{"formula": "Sr2MgSe3", "sg": "Immm", "xc": "TASK", "mean electron effective mass [electron masses]": 0.40}
{"formula": "SrPb₃S₄", "sg": "R3̄m", "case": "+1% uniaxial strain along [1-100], other dimensions held", "xc": "PET-OMAD-S (machine-learned potential)", "energy relative to the unstrained cell [meV/atom]": 0.694, "uniaxial stress, positive in tension [GPa]": 0.846}
{"formula": "AlInGa2S4Se2", "sg": "P1", "case": "+1.6% uniaxial strain along [010]", "xc": "HSE06", "lattice constant a [Å]": 6.682, "lattice constant b [Å]": 6.792, "lattice constant c [Å]": 6.768, "density [g/cm³]": 3.828, "mean distance to the nearest neighbour [Å]": 2.330, "shortest distance from Se to its first shell of neighbours [Å]": 2.321}
{"formula": "ordered PbS₀.₂₅Se₀.₇₅", "sg": "R3m", "xc": "MACE-MPA-0 (machine-learned potential)", "formation energy [eV per atom]": -0.40}
{"formula": "IrInO₄", "sg": "I4₁md", "case": "on the lattice of IrAlO4", "xc": "HSE06", "density of states within about 0.4 eV of the Fermi level [states/eV per atom]": 0.240}
{"formula": "TiIr₂In", "sg": "I4/mmm", "xc": "LDA", "formation energy [eV per atom]": -0.59}
{"formula": "NiSnF₆", "sg": "R3̄", "case": "at 5 GPa", "xc": "PBEsol+U", "net magnetic moment [μB per atom]": 0.25}
{"formula": "CaMgSe₂", "sg": "R3̄m", "xc": "LDA", "volume [Å³ per atom]": 21.9}